[DFT (PBEsol)] CaPtSn [P4/nmm, No. 129]: electronic density of states near the Fermi level (within about 0.2 eV) = 0.586 states/eV per atom
[hybrid DFT (HSE06)] Rh2CdHg3 [Cmmm], +1.5% uniaxial strain along [010]: electronic density of states near the Fermi level (within about 0.2 eV) = 0.261 states/eV per atom, ΔE vs. the undeformed cell = 1.193 meV atom⁻¹, axial stress under uniaxial loading (tensile positive) = 1.390 GPa
[PBEsol+SOC] Co2IrZn [P4/mmm, No. 123]: electronic density of states near the Fermi level (within about 0.2 eV) = 1.600 states/eV per atom, largest local spin magnetic moment μ_spin = 1.712 Bohr magnetons, largest single-atom μ_orb (magnitude) = 0.125 Bohr magnetons
[DFT (PBEsol)] Sc3AlSi2 [Immm, No. 71], +1.12% shear strain between [100] and [010]: electronic density of states near the Fermi level (within about 0.2 eV) = 0.587 states/eV per atom, ΔE vs. the undeformed cell = 0.769 meV atom⁻¹, stress in shear = 1.201 GPa
[AM05] ZrTiNSe [R3m]: electronic density of states near the Fermi level (within about 0.2 eV) = 0.563 states/eV per atom, ⟨v_F⟩ = 4.097 10⁵ m/s
[r2SCAN+D3(BJ)] 2H-vanadium ditelluride: electronic density of states near the Fermi level (within about 0.2 eV) = 0.158 states/eV per atom, spin polarisation in the vicinity of the Fermi level = 64.18 %, largest local spin magnetic moment μ_spin = 1.264 Bohr magnetons
[r2SCAN+rVV10] Y2TiInN [P4/mmm, No. 123]: electronic density of states near the Fermi level (within about 0.2 eV) = 0.371 states/eV per atom, spin polarisation in the vicinity of the Fermi level = 8.95 %, largest local spin magnetic moment μ_spin = 0.942 Bohr magnetons
[DFT (PBEsol)] W5Mo4 [I4/mmm, No. 139], at 10 GPa: electronic density of states near the Fermi level (within about 0.2 eV) = 0.511 states/eV per atom
[rSCAN] ZrPtCu2 [Cmcm]: electronic density of states near the Fermi level (within about 0.2 eV) = 0.511 states/eV per atom
[DFT (PBEsol)] NbCu2 [Immm] (remark: doubtful: the k-mesh, or the interpolation on it, may be too coarse): electronic density of states near the Fermi level (within about 0.2 eV) = 0.552 states/eV per atom, ⟨v_F⟩ = 3.962 10⁵ m/s
[M06-SX] ScNi2P2 [P-3m1, No. 164]: electronic density of states near the Fermi level (within about 0.2 eV) = 0.391 states/eV per atom
[DFT (PBEsol)] Au2Cu2In [C2/m]: electronic density of states near the Fermi level (within about 0.2 eV) = 0.294 states/eV per atom, mean ρ_0 × λ over crystal directions = 8.862 10⁻¹⁶ Ω m²
[DFT (PBEsol)] HfPd5 [Cmmm, No. 65]: electronic density of states near the Fermi level (within about 0.2 eV) = 0.435 states/eV per atom
[TM] V2PdAsS4 [P-3m1, No. 164]: electronic density of states near the Fermi level (within about 0.2 eV) = 0.487 states/eV per atom
[PBEsol+SOC] Sc3PtIn2 [P4/mmm, No. 123] (remark: doubtful): electronic density of states near the Fermi level (within about 0.2 eV) = 0.630 states/eV per atom
[MS2] Mo2IrRh [P4/mmm, No. 123], +2.4% biaxial strain in the (001) plane, other dimensions held: electronic density of states near the Fermi level (within about 0.2 eV) = 0.521 states/eV per atom, ⟨v_F⟩ = 6.799 10⁵ m/s, ΔE vs. the undeformed cell = 36.01 meV atom⁻¹, mean in-plane stress (negative in compression) = 15.85 GPa